Relaxed structures from a DFT study of these cases, among others:
- HfCl4 adsorbed on a full inhibitor layer of aniline (bound by aniline → aniline*; 3.3 per nm²) on amorphous HfO2 with 6.7 F per nm²
- the reaction HfCl4 → HfCl3* + Cl* at a full inhibitor layer of aniline (bound by aniline → aniline*; 3.3 per nm²) on amorphous HfO2 with 6.7 F per nm²
- the reaction F* + HfCl4 → Cl* + HfFCl3 at a full inhibitor layer of aniline (bound by aniline → aniline*; 3.3 per nm²) on amorphous HfO2 with 6.7 F per nm²
- the reaction [C6H7N]* + HfCl4 → [C6H7N]·HfCl4 at a full inhibitor layer of aniline (bound by aniline → aniline*; 3.3 per nm²) on amorphous HfO2 with 6.7 F per nm²
- HfCl4 adsorbed on a full inhibitor layer of aniline (bound by aniline → aniline*; 3.3 per nm²), less one molecule per cell, on amorphous HfO2 with 6.7 F per nm²
- the reaction F* + HfCl4 → Cl* + HfFCl3 at a full inhibitor layer of aniline (bound by aniline → aniline*; 3.3 per nm²), less one molecule per cell, on amorphous HfO2 with 6.7 F per nm²
- the reaction HfCl4 → HfCl3* + Cl* at a full inhibitor layer of aniline (bound by aniline → aniline*; 3.3 per nm²), less one molecule per cell, on amorphous HfO2 with 6.7 F per nm²
- the reaction HfCl4 → HfCl4* (between the inhibitors) at a full inhibitor layer of aniline (bound by aniline → aniline*; 3.3 per nm²), less one molecule per cell, on amorphous HfO2 with 6.7 F per nm²

They can include metastable forms and reference structures, such as a clean host or a free molecule. Learned potentials proposed many of the starting structures, and made any amorphous part.

A slab (C18ClF7H27Hf28N3O55), relaxed in r2SCAN+rVV10 with the first 49 atoms held:
139
Lattice="11.0452 0 0 -0.3012 10.8186 0 0 0 30" pbc="T T F"
H 3.936 6.808 6
O 4.147 7.473 6.655
H 0.503 1.544 7.021
H 2.618 3.776 7.005
O 1.034 0.885 7.479
O 1.971 3.436 7.627
H 6.892 8.544 7.691
O 1.544 9.102 7.87
O 9.528 8.735 8.066
Hf 3.057 7.979 8.209
H 4.377 10.627 8.22
O 2.018 6.307 8.3
O 4.565 9.685 8.312
O 6.901 8.257 8.61
Hf -0.088 9.996 8.559
O 10.165 4.413 8.75
Hf 2.333 1.742 8.914
O 4.261 1.958 8.916
Hf 1.026 4.792 8.981
H 6.879 6.044 8.958
O 9.872 0.572 9.287
O 6.962 5.309 9.578
O 7.571 2.533 9.751
Hf 8.725 8.243 9.782
O 1.72 0.124 9.932
Hf 5.617 9.168 10.042
O 1.548 3.061 10.13
Hf 8.717 4.309 10.109
O 3.958 7.954 10.117
Hf 5.618 2.347 10.356
O 9.403 6.454 10.389
O 10.53 9.066 10.431
O 5.564 0.263 10.567
Hf 8.797 1.012 10.78
O 7.66 9.826 10.836
O 0.983 5.385 10.872
O 5.046 4.194 10.951
O 6.887 7.56 10.973
O 9.74 2.813 11.216
Hf 6.206 5.764 11.69
O 1.466 8.172 11.661
Hf 0.733 10.249 11.7
Hf -0.152 6.857 11.828
Hf 0.517 3.438 11.92
O 7.726 4.499 11.956
O 4.279 2.079 12.061
O 6.846 1.814 12.203
Hf 3.387 7.977 12.179
O 5.192 9.052 12.168
O 9.959 0.18 12.253
O 0.985 1.499 12.353
O 4.179 6.148 12.365
O 10.3 5.043 12.618
O 2.78 10.189 12.569
Hf 5.154 0.308 12.652
Hf 4.04 3.952 12.819
O 9.4 8.121 12.805
Hf 7.373 8.73 12.755
O 2.055 4.105 13.197
O 6.86 6.848 13.383
Hf 7.391 3.185 13.604
O 5.787 4.396 13.636
O 6.669 10.463 13.567
O 0.421 9.891 13.721
O 0.401 6.862 13.928
Hf 10.732 1.057 13.983
O -0.047 3.137 14.239
O 2.981 8.119 14.242
O 8.801 1.771 14.295
O 4.387 0.223 14.54
O 3.815 2.798 14.591
Hf 10.307 5.116 14.601
O 8.312 4.736 14.738
Hf 10.124 8.596 14.742
Hf 2.225 10.12 14.738
O 7.882 8.655 14.92
O 1.525 1.181 15.029
O 6.477 1.972 15.147
Hf 1.916 3.27 15.118
Hf 7.825 0.272 15.249
Hf 7.489 6.593 15.23
O 9.543 10.498 15.326
O 3.392 5.319 15.43
Hf 1.906 6.869 15.387
O 9.49 6.805 15.617
F 5.477 7.146 15.725
O 0.903 5.026 15.797
O 0.929 8.611 15.873
Hf 4.676 1.617 15.978
F 5.885 10.724 16.539
F 2.994 10.722 16.643
F 5.177 3.662 16.785
F 2.82 2.625 16.872
F 6.76 5.545 16.895
Hf 4.607 5.618 16.891
H 7.906 3.451 17.196
F 3.03 7.104 17.157
H 7.262 8.792 17.277
N 8.49 0.892 17.485
C 8.899 3.285 17.599
C 9.374 1.986 17.76
H 5.042 8.289 17.805
H 8.878 0.042 17.887
H 9.312 5.367 17.886
H 7.61 1.049 17.974
C 9.691 4.356 17.989
H 9.652 8.75 18.006
C 10.659 1.76 18.236
C 7.567 8.238 18.16
H -0.011 0.745 18.323
N 4.597 1.553 18.415
N 5.271 7.486 18.387
H 3.883 0.834 18.5
C -0.084 4.137 18.517
H 4.164 2.464 18.578
C 0.403 2.841 18.62
C 8.892 8.231 18.583
H 0.543 4.97 18.809
C 6.6 7.539 18.878
H 1.404 2.672 18.993
Cl 3.729 4.872 19.081
H 4.579 7.393 19.124
C 5.685 1.336 19.303
H 6.243 3.409 19.346
H 5.06 10.041 19.436
C 5.988 0.05 19.747
C 6.482 2.411 19.696
C 9.254 7.542 19.734
C 6.96 6.834 20.024
H 10.286 7.532 20.062
C 8.282 6.847 20.448
C 7.58 2.19 20.518
H 6.207 6.274 20.568
C 6.788 10.657 20.566
H 8.21 3.028 20.796
H 7.024 9.651 20.894
C 7.891 0.907 20.953
H 8.559 6.298 21.341
H 8.757 0.739 21.582

A slab (C18F8H27Hf28N3O55), relaxed in r2SCAN+rVV10 with the first 49 atoms held:
139
Lattice="11.0452 0 0 -0.3012 10.8186 0 0 0 30" pbc="T T F"
H 3.936 6.808 6
O 4.147 7.473 6.655
H 0.503 1.544 7.021
H 2.618 3.776 7.005
O 1.034 0.885 7.479
O 1.971 3.436 7.627
H 6.892 8.544 7.691
O 1.544 9.102 7.87
O 9.528 8.735 8.066
Hf 3.057 7.979 8.209
H 4.377 10.627 8.22
O 2.018 6.307 8.3
O 4.565 9.685 8.312
O 6.901 8.257 8.61
Hf -0.088 9.996 8.559
O 10.165 4.413 8.75
Hf 2.333 1.742 8.914
O 4.261 1.958 8.916
Hf 1.026 4.792 8.981
H 6.879 6.044 8.958
O 9.872 0.572 9.287
O 6.962 5.309 9.578
O 7.571 2.533 9.751
Hf 8.725 8.243 9.782
O 1.72 0.124 9.932
Hf 5.617 9.168 10.042
O 1.548 3.061 10.13
Hf 8.717 4.309 10.109
O 3.958 7.954 10.117
Hf 5.618 2.347 10.356
O 9.403 6.454 10.389
O 10.53 9.066 10.431
O 5.564 0.263 10.567
Hf 8.797 1.012 10.78
O 7.66 9.826 10.836
O 0.983 5.385 10.872
O 5.046 4.194 10.951
O 6.887 7.56 10.973
O 9.74 2.813 11.216
Hf 6.206 5.764 11.69
O 1.466 8.172 11.661
Hf 0.733 10.249 11.7
Hf -0.152 6.857 11.828
Hf 0.517 3.438 11.92
O 7.726 4.499 11.956
O 4.279 2.079 12.061
O 6.846 1.814 12.203
Hf 3.387 7.977 12.179
O 5.192 9.052 12.168
O 9.96 0.18 12.256
O 0.985 1.499 12.356
O 4.181 6.149 12.361
O 10.296 5.043 12.614
O 2.771 10.187 12.573
Hf 5.164 0.315 12.655
Hf 4.04 3.956 12.817
O 9.402 8.119 12.812
Hf 7.377 8.726 12.754
O 2.052 4.111 13.19
O 6.862 6.845 13.391
Hf 7.389 3.183 13.602
O 5.785 4.4 13.636
O 6.683 10.465 13.555
O 0.413 9.89 13.726
O 0.398 6.859 13.931
Hf 10.738 1.058 13.988
O -0.044 3.138 14.236
O 2.981 8.108 14.243
O 8.806 1.771 14.285
O 4.395 0.18 14.543
O 3.806 2.775 14.569
Hf 10.3 5.117 14.596
Hf 2.22 10.107 14.738
O 8.31 4.728 14.754
Hf 10.124 8.594 14.754
O 7.885 8.661 14.924
O 1.532 1.181 15.034
O 6.444 1.946 15.078
Hf 1.917 3.283 15.11
Hf 7.84 0.263 15.237
Hf 7.485 6.599 15.244
O 3.372 5.277 15.404
Hf 1.909 6.851 15.386
O 9.545 10.504 15.356
O 9.488 6.8 15.625
O 0.884 5.023 15.805
F 5.483 7.141 15.761
O 0.937 8.603 15.874
Hf 4.662 1.604 15.951
F 2.994 10.73 16.648
F 5.938 10.749 16.564
F 5.234 3.601 16.746
F 2.846 2.665 16.863
F 6.769 5.51 16.892
Hf 4.611 5.552 16.876
H 7.514 2.1 17.242
F 3.008 7.028 17.174
N 8.285 1.438 17.313
H 7.033 8.886 17.34
H 8.527 4.077 17.538
C 9.451 2.147 17.739
C 9.423 3.537 17.827
H 9.461 8.952 17.896
H 10.613 0.362 18.009
H 8.009 0.777 18.04
H 4.891 8.166 17.951
C 10.586 1.44 18.119
C 7.437 8.283 18.146
C 10.529 4.215 18.326
N 4.588 1.561 18.409
H 10.507 5.297 18.377
H 3.936 0.787 18.501
H 4.084 2.437 18.534
N 5.221 7.351 18.461
C 8.787 8.327 18.473
C 0.632 2.129 18.63
F 3.945 4.911 18.603
C 0.611 3.515 18.739
H 1.516 1.574 18.915
C 6.571 7.471 18.874
H 1.484 4.046 19.1
H 4.581 7.145 19.221
C 5.695 1.458 19.289
H 5.359 10.133 19.33
H 5.969 3.581 19.414
C 9.277 7.574 19.532
C 6.173 0.206 19.671
C 6.351 2.612 19.716
H 10.33 7.607 19.783
C 7.055 6.712 19.937
C 8.404 6.771 20.261
C 7.316 0.108 20.456
C 7.491 2.505 20.502
H 6.379 6.072 20.494
H 7.387 9.947 20.732
H 8.011 3.404 20.809
C 7.983 1.257 20.87
H 8.779 6.178 21.087
H 8.884 1.18 21.466

A slab (C18Cl4F8H27Hf29N3O55), relaxed in r2SCAN+rVV10 with the first 49 atoms held:
144
Lattice="11.0452 0 0 -0.3012 10.8186 0 0 0 30" pbc="T T F"
H 3.936 6.808 6
O 4.147 7.473 6.655
H 0.503 1.544 7.021
H 2.618 3.776 7.005
O 1.034 0.885 7.479
O 1.971 3.436 7.627
H 6.892 8.544 7.691
O 1.544 9.102 7.87
O 9.528 8.735 8.066
Hf 3.057 7.979 8.209
H 4.377 10.627 8.22
O 2.018 6.307 8.3
O 4.565 9.685 8.312
O 6.901 8.257 8.61
Hf -0.088 9.996 8.559
O 10.165 4.413 8.75
Hf 2.333 1.742 8.914
O 4.261 1.958 8.916
Hf 1.026 4.792 8.981
H 6.879 6.044 8.958
O 9.872 0.572 9.287
O 6.962 5.309 9.578
O 7.571 2.533 9.751
Hf 8.725 8.243 9.782
O 1.72 0.124 9.932
Hf 5.617 9.168 10.042
O 1.548 3.061 10.13
Hf 8.717 4.309 10.109
O 3.958 7.954 10.117
Hf 5.618 2.347 10.356
O 9.403 6.454 10.389
O 10.53 9.066 10.431
O 5.564 0.263 10.567
Hf 8.797 1.012 10.78
O 7.66 9.826 10.836
O 0.983 5.385 10.872
O 5.046 4.194 10.951
O 6.887 7.56 10.973
O 9.74 2.813 11.216
Hf 6.206 5.764 11.69
O 1.466 8.172 11.661
Hf 0.733 10.249 11.7
Hf -0.152 6.857 11.828
Hf 0.517 3.438 11.92
O 7.726 4.499 11.956
O 4.279 2.079 12.061
O 6.846 1.814 12.203
Hf 3.387 7.977 12.179
O 5.192 9.052 12.168
O 9.958 0.18 12.256
O 0.983 1.498 12.357
O 4.185 6.148 12.364
O 10.299 5.043 12.623
O 2.773 10.192 12.574
Hf 5.166 0.314 12.657
Hf 4.044 3.95 12.828
O 9.401 8.123 12.823
Hf 7.378 8.728 12.752
O 2.056 4.09 13.181
O 6.869 6.848 13.39
Hf 7.393 3.177 13.607
O 6.687 10.458 13.556
O 5.789 4.401 13.66
O 0.418 9.891 13.726
O 0.396 6.86 13.92
Hf 10.736 1.058 13.989
O -0.041 3.137 14.244
O 2.988 8.11 14.228
O 8.808 1.77 14.291
O 4.408 0.17 14.547
O 3.811 2.749 14.57
Hf 10.306 5.106 14.605
Hf 2.229 10.121 14.738
O 8.312 4.734 14.757
Hf 10.126 8.605 14.762
O 7.887 8.658 14.949
O 1.535 1.179 15.037
O 6.458 1.936 15.082
Hf 1.927 3.271 15.108
Hf 7.838 0.256 15.25
Hf 7.51 6.609 15.238
O 3.362 5.244 15.308
Hf 1.891 6.866 15.345
O 9.549 10.503 15.346
O 9.506 6.805 15.637
F 5.483 7.153 15.723
O 0.905 5.033 15.796
O 0.957 8.604 15.86
Hf 4.683 1.587 15.972
F 5.931 10.745 16.561
F 5.268 3.629 16.678
Hf 4.631 5.539 16.71
F 3.005 10.755 16.654
F 2.879 2.7 16.869
F 6.786 5.624 16.944
F 3.149 7.095 17.033
N 8.344 1.27 17.366
H 8.464 3.907 17.386
H 7.519 1.856 17.479
C 9.486 2.051 17.734
C 9.385 3.439 17.718
H 4.793 8.675 17.839
H 7.247 8.741 17.859
H 8.216 0.53 18.055
H 10.721 0.344 18.159
C 10.644 1.427 18.176
C 10.435 4.205 18.204
H 10.352 5.285 18.206
N 4.714 1.616 18.421
H 4.06 2.388 18.528
F 3.994 5.132 18.502
H 4.205 0.76 18.633
C 0.644 2.205 18.66
C 0.541 3.591 18.686
C 5.332 8.277 18.693
C 6.724 8.325 18.716
H 2.94 7.765 18.75
H 1.542 1.717 19.014
H 1.366 4.189 19.054
Cl 0.279 7.768 19.096
H 5.852 3.917 19.176
C 5.823 1.773 19.316
C 6.333 3.041 19.588
N 3.213 7.6 19.72
H 5.696 10.491 19.705
H 3.016 6.604 19.841
C 4.648 7.745 19.783
C 7.431 7.863 19.817
H 8.513 7.902 19.831
C 6.413 0.652 19.892
C 7.451 3.172 20.403
H 7.848 4.162 20.596
C 7.535 0.794 20.701
Cl 2.811 10.583 20.712
C 5.346 7.291 20.898
C 6.732 7.359 20.912
Hf 1.469 8.676 20.921
C 8.067 2.054 20.951
H 7.691 10.731 21.135
H 8.95 2.16 21.569
H 4.803 6.88 21.741
H 7.274 7.009 21.783
Cl 10.629 9.75 21.826
Cl 1.974 7.221 22.664

A slab (C12F8H20Hf28N2O55), relaxed in r2SCAN+rVV10 with the first 49 atoms held:
125
Lattice="11.0452 0 0 -0.3012 10.8186 0 0 0 30" pbc="T T F"
H 3.936 6.808 6
O 4.147 7.473 6.655
H 0.503 1.544 7.021
H 2.618 3.776 7.005
O 1.034 0.885 7.479
O 1.971 3.436 7.627
H 6.892 8.544 7.691
O 1.544 9.102 7.87
O 9.528 8.735 8.066
Hf 3.057 7.979 8.209
H 4.377 10.627 8.22
O 2.018 6.307 8.3
O 4.565 9.685 8.312
O 6.901 8.257 8.61
Hf -0.088 9.996 8.559
O 10.165 4.413 8.75
Hf 2.333 1.742 8.914
O 4.261 1.958 8.916
Hf 1.026 4.792 8.981
H 6.879 6.044 8.958
O 9.872 0.572 9.287
O 6.962 5.309 9.578
O 7.571 2.533 9.751
Hf 8.725 8.243 9.782
O 1.72 0.124 9.932
Hf 5.617 9.168 10.042
O 1.548 3.061 10.13
Hf 8.717 4.309 10.109
O 3.958 7.954 10.117
Hf 5.618 2.347 10.356
O 9.403 6.454 10.389
O 10.53 9.066 10.431
O 5.564 0.263 10.567
Hf 8.797 1.012 10.78
O 7.66 9.826 10.836
O 0.983 5.385 10.872
O 5.046 4.194 10.951
O 6.887 7.56 10.973
O 9.74 2.813 11.216
Hf 6.206 5.764 11.69
O 1.466 8.172 11.661
Hf 0.733 10.249 11.7
Hf -0.152 6.857 11.828
Hf 0.517 3.438 11.92
O 7.726 4.499 11.956
O 4.279 2.079 12.061
O 6.846 1.814 12.203
Hf 3.387 7.977 12.179
O 5.192 9.052 12.168
O 9.962 0.179 12.253
O 0.984 1.499 12.354
O 4.186 6.149 12.363
O 10.298 5.045 12.621
O 2.772 10.186 12.571
Hf 5.171 0.316 12.657
Hf 4.044 3.952 12.824
O 9.402 8.117 12.821
Hf 7.379 8.727 12.752
O 2.055 4.097 13.178
O 6.862 6.849 13.391
Hf 7.394 3.178 13.602
O 6.693 10.461 13.552
O 5.787 4.404 13.656
O 0.415 9.888 13.727
O 0.401 6.859 13.933
Hf 10.74 1.061 13.988
O -0.041 3.143 14.242
O 2.979 8.099 14.236
O 8.81 1.773 14.282
O 4.406 0.157 14.541
O 3.808 2.748 14.561
Hf 10.305 5.115 14.605
Hf 2.223 10.11 14.736
O 8.309 4.732 14.768
Hf 10.128 8.6 14.762
O 7.887 8.659 14.94
O 1.535 1.183 15.032
O 6.443 1.937 15.051
Hf 1.926 3.286 15.108
Hf 7.843 0.256 15.243
Hf 7.503 6.61 15.238
O 3.343 5.213 15.338
O 9.55 10.506 15.348
Hf 1.906 6.861 15.387
O 9.497 6.806 15.641
O 0.886 5.032 15.815
F 5.481 7.144 15.753
Hf 4.674 1.584 15.947
O 0.946 8.599 15.875
F 2.973 10.75 16.631
F 5.946 10.768 16.553
F 5.284 3.602 16.71
Hf 4.632 5.528 16.74
F 2.877 2.708 16.867
F 6.797 5.646 16.972
F 3.161 7.041 17.086
H 7.537 2.156 17.193
N 8.292 1.477 17.279
H 8.554 4.106 17.562
C 9.468 2.168 17.714
C 9.448 3.555 17.838
H 10.615 0.367 17.945
H 7.994 0.839 18.018
C 10.595 1.442 18.08
N 4.608 1.491 18.382
C 10.553 4.213 18.365
H 3.977 0.696 18.454
H 10.539 5.294 18.453
C 0.643 2.112 18.614
H 4.08 2.34 18.564
F 4.203 5.164 18.584
C 0.627 3.494 18.767
H 1.52 1.542 18.894
H 1.493 4.01 19.164
H 5.45 10.045 19.165
C 5.726 1.371 19.253
H 5.929 3.494 19.503
C 6.236 0.112 19.561
C 6.343 2.519 19.745
C 7.379 0.008 20.345
C 7.484 2.403 20.528
H 7.475 9.846 20.581
C 8.012 1.151 20.826
H 7.97 3.297 20.898
H 8.909 1.067 21.427
